Simulation summary

HSE06+D3(BJ) run on Se vacancy near the amorphous Al₂O₃/monolayer WSe₂ interface, interface 2, 1.5 Å into the single-layer WSe₂, bonded to 3 W (remark: one site in one model; shallow levels aren't counted) finished: lowest-energy charge state when the Fermi level lies at the monolayer WSe₂ valence-band edge = 0.00 e, charge state with the lowest formation energy for EF at the CBM of ML WSe₂ = -2 e